Relaxed structures from a DFT study of a Si vacancy near the interface of SiO2 on relaxed Si0.75Ge0.25(001)

They can include metastable forms and reference structures, such as a clean host or a free molecule. Learned potentials proposed many of the starting structures, and made any amorphous part.

A periodic cell (Ge48H8O144Si223, charge -2), relaxed in HSE06:
423
Lattice="10.9898 10.9898 0 -10.9898 10.9898 0 0.0872 0.6446 30.3031" pbc="T T T"
H -8.257 8.326 0.055
H 2.717 8.351 0.06
O -0.371 16.243 0.142
O -0.409 5.322 0.168
O -0.056 0.37 0.327
O -0.08 11.346 0.327
O -5.682 9.116 0.431
O 5.287 9.107 0.432
O -7.462 10.934 0.406
O 3.504 10.926 0.414
Ge 6.592 12.186 0.54
Ge 1.713 7.327 0.574
Ge -4.379 12.198 0.553
Ge 1.724 18.297 0.572
Si 4.683 4.713 0.714
Si 4.695 15.708 0.739
Si 0.976 1.537 0.834
Si -4.409 6.266 0.774
Si -1.13 10.186 0.813
Si 9.878 10.198 0.795
Si 0.949 12.512 0.841
Si -4.424 17.252 0.757
Si -1.488 4.382 0.931
Si -1.492 15.357 0.91
Si -5.22 8.237 1.746
Si 5.763 8.23 1.742
Si -8.245 11.385 1.812
Si 2.725 11.38 1.819
Si 2.868 5.697 1.901
Si -5.403 13.898 1.942
Si 5.583 13.887 1.947
Si 2.87 16.681 1.916
Si 0.105 19.484 1.941
Si 0.097 8.494 1.955
Si 8.201 11.197 2.048
Si -2.79 11.201 2.068
Si -0.148 2.973 2.19
Si -0.167 13.955 2.193
Si -2.786 5.655 2.309
Si -2.783 16.649 2.28
Si -6.79 7.111 3.243
Si 4.199 7.108 3.239
Si -9.45 9.824 3.242
Si 1.449 4.332 3.283
Si -4.043 9.668 3.288
Si 6.947 9.664 3.276
Si 1.53 9.822 3.254
Si -6.845 12.604 3.274
Si 4.131 12.598 3.275
Si 1.438 15.312 3.282
Si -1.31 18.14 3.336
Si -1.31 7.152 3.352
Si -1.466 1.56 3.474
Si -1.471 12.549 3.492
Si -4.067 15.141 3.473
Si 6.915 15.13 3.483
Ge -5.484 11.11 4.612
Ge 5.499 11.101 4.604
Si 2.802 2.967 4.675
Ge -5.497 5.646 4.685
Ge 5.499 5.65 4.682
Ge 0.055 5.695 4.684
Si 8.328 8.446 4.738
Si -8.139 8.456 4.655
Si -2.657 8.458 4.749
Si 2.85 8.453 4.656
Ge -10.927 11.132 4.664
Ge 0.057 11.13 4.676
Si 2.787 13.948 4.677
Ge 0.046 16.68 4.679
Si -2.719 2.899 4.892
Si -2.724 13.895 4.896
Ge 1.437 1.575 6.073
Si -1.311 4.313 6.123
Si 4.133 4.297 6.107
Ge -4.048 7.036 6.079
Ge 1.462 7.09 6.083
Si -6.829 9.785 6.077
Si -1.308 9.795 6.136
Si 4.157 9.779 6.08
Ge 6.864 12.466 6.139
Ge 1.426 12.56 6.085
Si -1.315 15.301 6.132
Si 4.118 15.281 6.101
Ge -4.05 18.022 6.09
Ge 1.455 18.078 6.074
Si -1.309 20.774 6.112
Ge -4.122 12.473 6.153
Si -5.454 8.429 7.436
Si 5.529 8.428 7.447
Si 0.049 2.941 7.463
Si -2.68 5.665 7.479
Si 2.802 5.67 7.479
Si 0.053 8.432 7.492
Si -2.677 11.142 7.513
Si 2.803 11.144 7.457
Si 8.31 11.126 7.485
Si -8.178 11.152 7.453
Si -5.492 13.915 7.485
Si 0.038 13.923 7.478
Si 5.486 13.906 7.468
Si -2.685 16.644 7.494
Si 2.785 16.652 7.471
Si 0.043 19.416 7.481
Si -1.331 1.563 8.796
Si 1.436 4.278 8.811
Si -6.829 7.061 8.782
Si -1.338 7.059 8.825
Si 4.166 7.061 8.815
Si -9.541 9.776 8.813
Si -4.065 9.754 8.81
Si 1.454 9.773 8.843
Si 6.928 9.755 8.806
Si -6.852 12.545 8.828
Si 4.128 12.536 8.823
Si -1.338 12.57 8.848
Si -4.059 15.252 8.829
Si 1.425 15.261 8.816
Si 6.923 15.258 8.785
Si -1.345 18.044 8.829
Si -2.685 2.932 10.148
Ge 0.026 5.634 10.182
Si -2.707 8.423 10.184
Si 2.83 8.414 10.219
Ge -5.453 11.14 10.188
Ge 5.53 11.139 10.182
Ge 0.048 11.156 10.212
Si -8.192 13.922 10.186
Si -2.684 13.933 10.237
Si 2.795 13.915 10.187
Ge -5.461 16.643 10.195
Ge 0.005 16.603 10.188
Ge 5.519 16.64 10.158
Si -2.717 19.408 10.182
Si 2.82 19.396 10.175
Ge 0.047 22.148 10.181
Ge 1.454 17.976 11.549
Si -1.36 20.763 11.529
Si -1.348 4.246 11.568
Ge -4.078 7.046 11.584
Ge 1.453 6.995 11.597
Si 4.206 9.747 11.618
Si -6.834 9.759 11.575
Si -1.368 9.771 11.567
Ge -4.061 12.545 11.623
Ge -9.545 12.566 11.613
Ge 1.446 12.572 11.636
Ge 6.938 12.576 11.558
Si -6.848 15.259 11.576
Si 4.146 15.265 11.559
Ge -4.066 18.043 11.622
Si -1.365 15.296 11.666
Si 0.004 19.353 12.82
Si -2.698 5.62 12.918
Si -0.009 8.381 12.88
Si 8.309 11.169 12.901
Si 5.551 13.977 12.931
Si 0.022 2.944 12.982
Si 2.819 5.593 13.007
Si -5.494 8.402 12.969
Si -8.164 11.13 12.953
Si -2.669 11.138 12.993
Si 2.875 11.152 12.951
Si 0.034 13.945 13.02
Si -5.463 13.961 12.957
Si 2.789 16.56 12.974
Si 5.532 8.384 13.05
Si -2.715 16.689 13.054
Si 1.407 9.739 14.138
Si 1.372 20.679 14.129
Si -1.335 6.965 14.257
Si -4.053 9.731 14.3
Si 7.064 9.739 14.288
Si 9.673 12.513 14.287
Si -6.798 12.551 14.285
Si 4.273 12.569 14.29
Si 6.903 15.343 14.332
Si 4.073 18.019 14.281
Si -1.267 18.078 14.349
Si 1.429 4.225 14.387
Si 4.171 6.927 14.389
Si -1.341 12.577 14.355
Si 1.428 15.242 14.43
Si -4.195 15.374 14.355
Si 2.682 8.356 15.541
Si -2.65 8.353 15.625
Ge 0.108 11.116 15.614
Ge 5.718 11.151 15.629
Si 8.313 13.936 15.596
Si -2.759 14.012 15.614
Si 2.564 19.265 15.578
Si -2.067 19.944 15.611
Ge -0.236 21.742 15.586
Ge -5.392 11.145 15.673
Si -8.336 13.653 15.716
Si 2.837 13.798 15.723
Ge 5.491 16.772 15.721
Ge 0.065 5.699 15.769
Ge 0.141 16.774 15.828
Ge -5.376 16.774 15.96
Ge -7.349 10.049 16.667
Ge 3.791 10.098 16.662
Si -0.855 9.315 16.811
Si -9.229 11.585 16.831
Si 2.061 11.773 16.818
Si 0.889 7.667 16.941
Si -6.889 15.137 16.913
Si 7.169 12.51 17.016
Si -3.928 12.571 17.006
Si 4.274 15.176 17.015
Si 0.685 18.844 17.016
Ge -1.232 4.103 17.123
Si -4.099 7.208 17.1
Ge -1.347 15.283 17.099
H -0.227 3.05 17.604
H -0.443 14.219 17.747
Si 8.193 8.562 17.808
O -2.682 11.943 17.909
O 8.381 11.865 17.96
O 3.183 4.968 18.073
O -3.481 6.07 18.081
O -4.672 8.352 18.149
H -7.137 9.682 18.131
H 3.989 9.687 18.113
O -2.875 17.971 18.142
Si -5.66 13.584 18.187
Si 5.512 13.574 18.227
O 3.479 16.03 18.209
O 6.686 9.086 18.298
O -1.264 9.76 18.355
O -9.267 11.622 18.507
O 1.898 11.637 18.49
O 1.089 7.538 18.6
O -6.738 12.402 18.594
O 4.404 12.432 18.648
O 0.998 18.652 18.673
O -1.826 20.476 18.793
Si -2.268 5.365 18.872
Si -2.236 16.664 18.851
Si -2.167 10.914 19.03
Si 2.318 4.49 19.34
O 0.808 5.044 19.267
Si 8.734 10.987 19.269
O 2.323 13.937 19.306
O 1.058 16.134 19.259
O 2.217 2.915 19.442
O -1.267 6.542 19.402
Si -8.156 12.434 19.361
Si 2.962 12.478 19.375
Si 2.512 15.504 19.389
Si 0.331 6.545 19.626
Si -4.528 9.021 19.612
O -5.216 14.205 19.631
O 5.988 14.194 19.65
O -3.505 10.26 19.66
Si 0.478 17.56 19.731
O -1.105 17.326 19.812
Si 6.462 9.494 19.85
O -3.216 15.883 19.885
O -5.974 9.549 20.146
O 7.351 10.826 20.136
O -2.911 4.666 20.198
O -1.288 11.665 20.183
O 9.868 11.698 20.195
O 4.916 9.747 20.259
Si -4.542 15.304 20.572
O 2.905 5.01 20.748
O -3.994 7.957 20.728
Si 6.629 15.177 20.728
O 6.994 8.298 20.834
O -5.549 16.538 20.799
O 3.711 7.503 20.917
O -7.868 11.971 20.877
O 3.19 12.088 20.919
O 3.091 15.817 20.859
O 3.833 18.332 20.863
O 5.613 16.403 20.981
O 0.694 6.846 21.171
O 0.964 17.854 21.251
Si 4.009 5.982 21.357
Si -6.771 8.826 21.36
Si 4.14 8.957 21.448
Si 4.145 16.861 21.446
Si -0.692 11.358 21.654
Si 10.317 11.35 21.715
O -8.084 9.607 21.855
O 2.819 9.736 21.926
O -0.9 9.786 21.93
O 0.88 11.628 21.89
O -1.115 20.813 21.933
O -10.088 11.424 22.036
O -4.266 14.557 21.987
Si -8.501 11.156 22.102
Si 2.442 11.305 22.104
O 6.817 14.365 22.105
Si -4.214 8.054 22.33
Si 6.712 8.157 22.42
O -5.696 8.672 22.587
Si 0.374 6.623 22.73
O 5.223 8.773 22.669
O -1.501 12.207 22.756
O 9.537 12.286 22.772
Si 0.459 17.648 22.758
O -4.163 17.616 22.894
O 3.947 5.873 22.966
O -4.035 6.599 22.977
O -3.134 9.019 23.026
O -0.892 18.488 22.978
O -0.925 7.493 23.085
Si -1.533 8.961 23.146
O 3.986 16.892 23.05
O -0.117 5.14 23.162
O -0.052 16.163 23.164
Si -1.556 19.918 23.18
O 7.824 8.95 23.275
Si -4.649 14.153 23.499
O 1.675 6.984 23.635
O -7.916 11.571 23.551
O 2.962 11.71 23.578
Si 6.394 14.083 23.628
O 5.055 13.209 23.745
O -5.972 13.253 23.655
O 1.696 18.036 23.743
O -3.489 13.235 24.108
Si 3.039 6.328 24.221
Si -1.938 12.875 24.15
Si 9.114 12.854 24.218
O 7.556 13.203 24.289
Si -3.973 16.907 24.333
Si 3.069 17.374 24.291
Si -3.934 5.884 24.413
O -1.087 14.199 24.413
O -4.806 15.52 24.36
O 6.202 15.496 24.401
Si -0.975 15.792 24.44
O -1.017 3.175 24.529
Si -0.947 4.77 24.504
O -2.417 16.522 24.498
O -2.399 5.46 24.624
O -1.148 9.5 24.588
Si -6.988 12.402 24.577
Si 3.955 12.434 24.625
O -0.991 20.419 24.577
O 2.756 5.029 25.122
O 3.841 7.392 25.139
O 2.759 16.085 25.197
O 3.892 18.432 25.194
O 9.358 11.811 25.412
O -1.725 11.897 25.411
O -7.909 13.448 25.388
O 3.082 13.512 25.437
O -4.507 6.933 25.516
O 6.446 6.951 25.456
O -6.266 11.476 25.714
O 4.637 11.452 25.73
O -0.146 5.24 25.819
Si -0.996 10.522 25.786
O -0.21 16.213 25.792
Si -0.889 21.437 25.782
O 0.591 10.742 25.991
O 0.689 21.681 26.003
Si 3.168 3.869 26.149
Si 5.09 7.524 26.167
Si -5.847 7.553 26.217
Si 3.175 14.914 26.204
O 5.179 9.068 26.647
O -5.721 9.102 26.671
O -6.383 15.088 26.844
O 4.625 15.136 26.873
Si -6.455 10.509 27.018
Si 4.452 10.471 27.018
O -1.637 9.893 27.133
O -1.551 20.804 27.116
O 2.861 10.264 27.227
O -8.041 10.292 27.25
O 2.172 3.861 27.395
Si -0.4 5.133 27.4
Si -9.526 10.862 27.404
Si 1.398 10.891 27.38
Si -0.43 16.131 27.375
O 4.863 6.623 27.491
O 2.19 14.894 27.457
O 4.898 17.658 27.55
O -1.919 16.646 27.747
O -1.891 5.648 27.765
O -9.615 12.407 27.799
O 1.379 12.441 27.764
O -0.264 14.607 27.941
O -0.258 3.602 27.955
Si -5.856 16.094 27.991
Si 5.156 16.128 28.027
O 0.662 17.134 28.043
O 0.691 6.122 28.089
O -4.293 15.719 28.135
O 6.716 15.734 28.159
Si 1.196 2.937 28.256
Si 1.188 13.948 28.262
O -5.911 11.105 28.444
O 5.007 11.061 28.441
O 0.6 10.051 28.503
O 0.668 20.979 28.511
Si -0.949 9.558 28.554
Si -0.896 20.521 28.561
Si -3.025 5.443 28.89
O -0.884 8.001 28.912
Si -3.052 16.43 28.87
O -0.884 18.979 28.985
Si 0.302 6.996 29.399
O -6.559 15.941 29.442
Si 0.315 17.957 29.398
O 4.442 15.955 29.467
O -3.619 17.807 29.546
O -3.587 6.821 29.57
H -3.576 13.373 29.622
H 7.385 13.378 29.61
O -1.753 10.311 29.728
O 9.282 10.341 29.69
O 1.565 3.015 29.819
O 1.534 13.993 29.829
O -2.44 15.472 30.041
O -2.424 4.478 30.06
Si -5.908 11.216 30.089
Si 5.049 11.2 30.083
